1. w-AlN, Ge on the Al site paired with Hf on the Al site, most favourable atomic arrangement for each defect charge: r2SCAN (remark: not checked against measurements) ΔV$_{rel}$ (q = -2, E$_F$ = E$_V$) 17.8 Å³, relaxation volume of the defect with charge -2, electron chemical potential at the CBM 4.3 Å³, gradient of formation energy against tensile biaxial strain, (001) plane, charge -2, p-type limit (E$_F$ at VBM) -511 meV/%, lowest slope of formation energy vs. tensile strain among defect orientations, uniaxial stress along [100], charge -2, Fermi level at the valence band maximum -188 meV/%, upper limit over orientations of the formation energy vs. tensile strain slope, uniaxial stress along [100], charge -2, Fermi energy at the valence band edge -170 meV/%
2. alpha-Al2O3 (space group R-3c), Ca on Al's site next to N on O's site, in its lowest form at each charge: HSE06 (remark: not checked against measurements) defect relaxation volume for q = 0 14.6 Å³, rate of change of formation energy with (001) in-plane biaxial tensile strain at charge 0 -359 meV/%, strain sensitivity of the defect formation energy under [100] uniaxial tensile stress, signed minimum over orientations (q = 0) -201 meV/%, highest slope of formation energy vs. tensile strain among defect orientations, uniaxial stress along [100], charge 0 -80 meV/%
3. m-HfO$_2$, C on the O site paired with Sr on the Hf site, most favourable atomic arrangement for each defect charge: HSE06 (remark: not checked against measurements) ΔV$_{rel}$ (q = -2, E$_F$ = E$_V$) 18.6 Å³, relaxation volume of the defect with charge -2, electron chemical potential at the CBM 18.5 Å³, gradient of formation energy against tensile biaxial strain, (001) plane, charge -2, p-type limit (E$_F$ at VBM) -327 meV/%, dE^f/dε under [100] uniaxial tension, charge state -2, E$_F$ = E$_V$ -110 meV/%
4. 4H-SiC (space group P6$_3$mc), Mg on the Si site paired with S on the C site, most favourable atomic arrangement for each defect charge: r2SCAN (remark: not checked against measurements) defect relaxation volume for q = 0 15.6 Å³, rate of change of formation energy with (001) in-plane biaxial tensile strain at charge 0 -491 meV/%, dE_f/dε (uniaxial stress ∥ [100], tensile ε > 0, q = 0) -197 meV/%
5. monoclinic ZrO2 (space group P21/c), Ta on Zr's site next to a vacancy of O, in its lowest form at each charge: r2SCAN (remark: not checked against measurements) defect relaxation volume for q = 0 -5.0 Å³
6. rutile GeO$_2$ (space group P4$_2$/mnm), Pd on the Ge site, most favourable atomic arrangement for each defect charge: DD-r2SCAN (remark: not checked against measurements) defect relaxation volume for q = 0 3.6 Å³, rate of change of formation energy with (001) in-plane biaxial tensile strain at charge 0 -40 meV/%, dE_f/dε (uniaxial stress ∥ [100], tensile ε > 0, q = 0) -10 meV/%
7. wurtzite GaN (space group P63mc), Cd on Ga's site next to Cd on Ga's site, in its lowest form at each charge: HSE06 (remark: not checked against measurements) defect relaxation volume for q = 0 16.8 Å³, rate of change of formation energy with (001) in-plane biaxial tensile strain at charge 0 -322 meV/%, strain sensitivity of the defect formation energy under [100] uniaxial tensile stress, signed minimum over orientations (q = 0) -123 meV/%, highest slope of formation energy vs. tensile strain among defect orientations, uniaxial stress along [100], charge 0 -83 meV/%